Computed values

| Crystal | System | Functional | Remark | Stable charge across the gap of In0.5Ga0.5As [e] |
|---|---|---|---|---|
| an As dangling bond (backed by one Al, one Ga and one In) with added SH near the interface of Al2O3 on As-terminated In0.5Ga0.5As(001) | 0.8 Å into the In0.5Ga0.5As from interface 2, the lower As-terminated (001) face of In0.5Ga0.5As against Al2O3 | HSE06 | one site in one model; shallow levels aren't counted; a lower structure may be missing; the passivant also bonds to other atoms; includes a wider rearrangement of the stack; a nearby site is lower; a lower state of another sort isn't counted | 0.00 |